- ZnSiN2 in P3m1, trigonal: PBEsol hole conductivity effective mass (directional harmonic mean) 0.565 m₀
- AlGaP2 in R3m, rhombohedral, (0001) plane strained biaxially by +2.4%: PBEsol unit-cell parameter a 3.950 Å, c-axis length 18.67 Å, mass density 3.133 g cm⁻³, nearest-neighbor distance averaged over all atoms 2.367 Å, shortest Ga–X distance (X in the first shell) 2.366 Å, longest Ga–neighbour distance in the first coordination sphere 2.401 Å